| Crystal | Case | Method | Remark | Electron work function [eV] |
|---|---|---|---|---|
| S₂Se₂SiSn | freestanding sheet | GGA-PBEsol | doubtful | 5.9 |
| CSSiSr | freestanding sheet | HSE | doubtful: this k-mesh is coarse for a metal | 5.4 |
| Co2AsI | sheet | GGA-PBEsol | doubtful | 4.4 |
| ferrous chloride (FeCl₂) | freestanding sheet | r²SCAN | - | 5.4 |
| CeLaTe₆ | freestanding sheet, -1% in-plane biaxial strain | GGA-PBEsol | doubtful | 4.7 |
| GePTe₂Ti | freestanding sheet, -2% in-plane biaxial strain | GGA-PBEsol | doubtful | 4.8 |
| HfZrTiSe6 | sheet, -1.2% biaxial strain in its plane | GGA-PBE | doubtful | 5.3 |
| niobium disulfide (NbS₂) | freestanding sheet, in the unit cell of NbSe₂ | r²SCAN | - | 6.3 |
| Ge₄S₄SeTe₃ | freestanding sheet | DFT-LDA | doubtful | 4.9 |
| Se₄TaW | freestanding sheet, +1.5% in-plane biaxial strain | DFT-LDA | - | 5.6 |
| NbW2S5Se | sheet, -3% uniaxial strain along a shortest lattice vector | rev-vdW-DF2 | doubtful | 5.8 |
| Ga₂SeTe₂ | freestanding sheet | GGA-PBE | doubtful | 5.3 |
| PdS₃Se₃Ta₂ | freestanding sheet, in-plane uniaxial ε = +4.8%, ⊥ shortest lattice translation | GGA-PBE | - | 5.3 |
| CrNbSe₄ | freestanding sheet | GGA-PBEsol | - | 5.1 |
| zirconium ditelluride (ZrTe₂) | freestanding sheet, uniaxial strain εxx = +1%, x ∥ shortest lattice vector | GGA-PBE | - | 4.9 |
| tantalum dioxide (TaO₂) | freestanding sheet | r²SCAN | - | 6.9 |
| SSeTi | freestanding sheet | GGA-PBEsol | doubtful | 5.5 |
| Sn2Se3Te | sheet, on the lattice of Pt2Se3Te | DFT-LDA | doubtful | 5.3 |
| MoReSe₄ | freestanding sheet, +1% in-plane biaxial strain | r²SCAN | - | 4.4 |
| NbS₃SeW | freestanding sheet, in-plane uniaxial ε = -0.75%, ⊥ shortest lattice translation | r²SCAN | doubtful | 6.0 |
| Tl3Ga3Se2STe3 | sheet | r²SCAN | doubtful | 4.9 |
| HfS₂TaTe₂ | freestanding sheet, +1% in-plane biaxial strain | r²SCAN+rVV10 | - | 4.7 |
| TaTe₄W | freestanding sheet, -1% in-plane biaxial strain | GGA-PBEsol | - | 4.9 |
| C | sheet, -3% biaxial strain in its plane | rVV10 | - | 4.0 |